Task: estimate the DFT-r2SCAN result for AuTh [Cmcm, orthorhombic] (biaxially strained by -1.5% in the (001) plane).
Answer: density of states within about 0.2 eV of the Fermi level 1.002 states/eV per atom, mean Fermi velocity 3.379 10⁵ m/s, energy relative to the unstrained cell 4.170 meV/atom and mean in-plane stress, positive in tension -1.757 GPa